Simulation summary

Compound	System	Functional	Remark	Dopant segregation energy referenced to the mid-film site, negative when segregation is favored [eV per Sr]
6-cation-layer rutile (P42/mnm) TiO2(110) slab in vacuum	p(2×1), clean surfaces, 1 substitutional Sr at Ti sites with 1 O vacancy per 38 Å² cell, dopants in the surface cation layer	r²SCAN on r²SCAN+rVV10 geometries	the same calculation in r2SCAN+rVV10 missed its lab check	-1.499